Simulation summary

With PBE0-D3(BJ) on r2SCAN+rVV10 geometries, we obtain for one H2O molecule in organosilicate glass (SiCOH) with CH2 as a quarter of its bridges (modelled as Si32C16O48H32) (at one cell's lowest site, centred 2.22 Å from the nearest atom of the undisturbed glass, closest contact H to O 1.92 Å) (remark: not checked against measurements; the glass is a bond-switching model) an E(host + dissolved gas) − E(host) − E(free gas) of -0.53 eV.

Calculations on one H2O molecule in glassy Ta₃N₅ (lowest-energy interstitial site of one cell, centre 2.25 Å from the nearest pristine host atom, shortest contact with the host H···N 1.71 Å) with r2SCAN+rVV10 (remark: not checked against measurements; a learned potential made the glass; for the intact gas, which may also react with the glass) yield an E(host + dissolved gas) − E(host) − E(free gas) of -0.49 eV and a ZPE correction to the solution energy of 0.10 eV.

Calculations on amorphous Ru₈₀P₂₀ with one added Al atom (optimized from starting points in the largest free-volume pockets, avg. over sites) with r²SCAN (remark: not checked against measurements; a learned potential made the glass) yield an insertion energy relative to bulk Al of -0.60 eV.

Calculations on one Kr atom in phosphorus-doped oxide (PSG) with 1 P per 8 Si (Si₃₂P₄O₇₄ cell) (lowest-energy interstitial site of one cell, centre 3.26 Å from the nearest pristine host atom, shortest contact with the host Kr···O 3.29 Å) with rev-vdW-DF2 on r2SCAN+rVV10 geometries (remark: not checked against measurements; the glass is a bond-switching model) yield an E(host + dissolved gas) − E(host) − E(free gas) of -0.30 eV.

With PBEsol on r2SCAN geometries, we obtain for an extra Cd atom in amorphous Al2O3 (charge +2, Fermi level at mid-gap, mean over cells' lowest sites) (remark: not checked against measurements; a learned potential made the glass) an insertion energy relative to bulk Cd of 1.21 eV and an E_sol (ref. free Cd atom) of 0.02 eV.

Calculations on a nickel atom occupying a silicon lattice site (NiSi) in titanium disilicide (Fddd) (element-rich limits at μ_i = μ_i(pure element) or where a vacancy formation energy reaches zero, other compounds neglected) with optB86b-vdW on r2SCAN geometries (remark: not checked against measurements) yield a Ni impurity formation energy in the Ti-rich limit, referenced to bulk Ni of 0.27 eV and a Ni impurity formation energy in the Si-rich limit, referenced to bulk Ni of 1.09 eV.

With r2SCAN+rVV10, we obtain for one CO molecule in organosilicate glass (SiCOH) with one methyl group to each Si (modelled as Si22C22O33H66) (at one cell's lowest site, centred 2.07 Å from the nearest atom of the undisturbed glass, closest contact O to H 2.52 Å) (remark: not checked against measurements; the glass is a bond-switching model) an E(host + dissolved gas) − E(host) − E(free gas) of -0.20 eV and a ZPE correction to the solution energy of 0.03 eV.

With r2SCAN on r2SCAN+rVV10 geometries, we obtain for one CO molecule in porous organosilicate glass (SiCOH) with two methyl groups to three Si (modelled as Si27C18O45H54) (at one cell's lowest site, centred 3.03 Å from the nearest atom of the undisturbed glass, closest contact O to H 2.77 Å) (remark: not checked against measurements; the glass is a bond-switching model) an E(host + dissolved gas) − E(host) − E(free gas) of -0.12 eV.

Calculations on normal-density amorphous SiO₂ prepared by bond switching with a single Ga interstitial (charge state q = +2, electron chemical potential at midgap, average over the cells' most stable sites) with HSE06 on r2SCAN geometries (remark: not checked against measurements; the glass is a bond-switching model) yield an E_sol (ref. free Ga atom) of 0.92 eV.

Calculations on interstitial Sn in Ti5Si3 (P63/mcm) with r²SCAN (remark: not checked against measurements; it pushes an atom of Si off its site) yield an E_sol(Sn) vs. bulk Sn of 1.03 eV.

With r²SCAN, we obtain for amorphous Ru₈₀P₂₀ with one added Mo atom (optimized from starting points in the largest free-volume pockets, avg. over sites) (remark: not checked against measurements; a learned potential made the glass) an insertion energy relative to bulk Mo of 0.32 eV and an E_sol at the saddle point of the easiest hop, referenced to bulk Mo of 1.79 eV.

Calculations on H trapped at a vacancy in Co (Fm-3m) (ferromagnetic, H next to 5 Co, including the vacancy's formation, H taken from H2 gas) with r2SCAN on rescaled RPBE geometries (remark: not checked against measurements; this functional tends to overestimate metals' moments) yield a solution energy without ZPE correction of 1.78 eV and a heat of solution with the ZPE correction calculated in RPBE of 1.78 eV.